{"formula": "W4Se7Te", "sg": "Cm", "case": "uniaxial strain ∥ [010]: +1.6%", "xc": "PET-OMat-S+D3(BJ) (machine-learned potential)", "energy relative to the unstrained cell [meV/atom]": 2.534, "uniaxial stress, positive in tension [GPa]": 2.460}
{"formula": "Ti3HfO8", "sg": "P2/m", "case": "biaxially strained by -1.5% in the (001) plane", "xc": "SevenNet-0 (machine-learned potential)", "energy relative to the unstrained cell [meV/atom]": 4.387, "mean in-plane stress, positive in tension [GPa]": -4.188}
{"formula": "CaMg2Sb2", "sg": "P-3m1", "case": "+2.4% biaxial strain in the (10-10) plane", "xc": "DFT-LDA", "energy relative to the unstrained cell [meV/atom]": 8.351, "mean in-plane stress, positive in tension [GPa]": 1.996}
{"formula": "InScN2", "sg": "R-3m", "case": "biaxially strained by -1.6% in the (0001) plane", "xc": "GGA-PBEsol", "energy relative to the unstrained cell [meV/atom]": 8.676, "mean in-plane stress, positive in tension [GPa]": -7.522}
{"formula": "RuAs4", "sg": "P21/c", "case": "-2% biaxial strain in the (100) plane", "xc": "GGA-PBE", "energy relative to the unstrained cell [meV/atom]": 9.369, "mean in-plane stress, positive in tension [GPa]": -3.911}
{"formula": "Hf3TaTi2N6", "sg": "C2/m", "case": "-3% biaxial strain in the (001) plane", "xc": "PET-OMAD-S (machine-learned potential)", "energy relative to the unstrained cell [meV/atom]": 34.37, "mean in-plane stress, positive in tension [GPa]": -17.89}
{"formula": "TaNbP2", "sg": "Pmm2", "case": "-1% biaxial strain in the (010) plane", "xc": "MACE-MPA-0 (machine-learned potential)", "energy relative to the unstrained cell [meV/atom]": 3.744, "mean in-plane stress, positive in tension [GPa]": -3.939}
{"formula": "In4Cu", "sg": "I4/mmm", "case": "uniaxial strain ∥ [001]: +3%", "xc": "PET-MAD-S 1.6 (machine-learned potential)", "remark": "doubtful: it relaxed to a cell whose proportions differ from the given one's by over 8%", "energy relative to the unstrained cell [meV/atom]": 1.408, "uniaxial stress, positive in tension [GPa]": 0.744}
{"formula": "Si4Ge3Sn", "sg": "Pm", "case": "biaxially strained by -1% in the (001) plane", "xc": "PET-OMat-S (machine-learned potential)", "energy relative to the unstrained cell [meV/atom]": 2.229, "mean in-plane stress, positive in tension [GPa]": -1.547}
{"formula": "Ga2Zn2Au", "sg": "Ccc2", "case": "biaxially strained by -1.5% in the (010) plane", "xc": "MACE-MPA-0 (machine-learned potential)", "remark": "doubtful: it relaxed to a cell whose proportions differ from the given one's by over 8%", "energy relative to the unstrained cell [meV/atom]": 1.930, "mean in-plane stress, positive in tension [GPa]": -1.158}
{"formula": "Al3NP2", "sg": "C222", "case": "uniaxial strain ∥ [100]: +1%", "xc": "GGA-PBEsol", "energy relative to the unstrained cell [meV/atom]": 0.557, "uniaxial stress, positive in tension [GPa]": 1.125}
{"formula": "Al3InCu2", "sg": "Fmm2", "case": "+1.5% shear, axes [001] and [010]", "xc": "PET-OMat-S (machine-learned potential)", "energy relative to the unstrained cell [meV/atom]": 0.215, "shear stress [GPa]": 0.311}
{"formula": "BiAgO2", "sg": "C2/m", "case": "uniaxial strain ∥ [001]: -1.2%", "xc": "GGA-PBEsol", "energy relative to the unstrained cell [meV/atom]": 0.586, "uniaxial stress, positive in tension [GPa]": -0.755}
{"formula": "ZnGaInO4", "sg": "R3m", "case": "biaxially strained by +2% in the (0001) plane", "xc": "CHGNet 0.3.0 (machine-learned potential)", "energy relative to the unstrained cell [meV/atom]": 5.892, "mean in-plane stress, positive in tension [GPa]": 3.617}
{"formula": "Zn3HgSe2Te2", "sg": "P3m1", "case": "biaxially strained by +1.5% in the (0001) plane", "xc": "PBEsol+D3(BJ)", "energy relative to the unstrained cell [meV/atom]": 3.229, "mean in-plane stress, positive in tension [GPa]": 1.211}
{"formula": "Hf2WTiO8", "sg": "C2/m", "case": "+0.8% biaxial strain in the (010) plane", "xc": "GGA-PBE", "energy relative to the unstrained cell [meV/atom]": 1.332, "mean in-plane stress, positive in tension [GPa]": 2.687}